formula  space group  system  theory  result
BiAlF6  R-3, no. 148  substitutional Ge on the Bi site, 1 in 4  HISS  computed width of the largest electronic gap close to EF 3.249 eV; computed E_gap (HOMO-LUMO) 2.502 eV; total spin moment ms of the cell 1 μ_B; maximum site-projected spin moment 0.377 μ_B
Rb2CdSnCl6  R-3, no. 148  -  SevenNet-l3i5 (machine-learned potential)  volume 31.4 Å3/atom